Computed values

reaction Rh(CH₂CHCH₂)(CO)₂* + O* → Rh(CH₂CHCH₂)(CO)* + CO₂* on the Rh(100) surface
functional: rev-vdW-DF2
remark: the saddle is only one stage's, and another may be higher; DFT didn't follow the whole path
breaking Rh-C bond distance at the TS: 2.30 angstrom
r(C···O) of the newly forming bond in the transition structure: 1.83 angstrom
abs(ν_imag) at the TS, rigid slab: 435 cm⁻¹
net adsorbate charge at the transition state from Bader analysis: -0.93 e
ΔZPE‡ (forward): 0.01 eV